Simulation summary

Calculations on monoclinic Li2ZrO3 with r2SCANh yield a net moment of 0.00 μB/atom. Calculations on the yttrium gold oxide YAuO2 in R-3m with r2SCANh yield a net moment of 0.00 μB/atom. Calculations on Rb2Zn(CO3)2 in R-3m with r2SCAN meta-GGA yield a net moment of 0.00 μB/atom. With HSE06 hybrid DFT, we obtain for berlinite AlPO4 in P3121 a net moment of 0.00 μB/atom. With r2SCAN+rVV10, we obtain for the sodium copper beryllium arsenide Na2CuBe3As3 in Imm2 a net moment of 0.00 μB/atom. With r2SCAN+rVV10, we obtain for Si3As4Te3 in R3m a net moment of 0.00 μB/atom. Calculations on Ni2MnReO6 in R3 with r2SCAN meta-GGA yield a net moment of 0.20 μB/atom. With DFT (PBE), we obtain for the tantalum osmium boride Ta5OsB4 in P4/mnc a net moment of 0.00 μB/atom.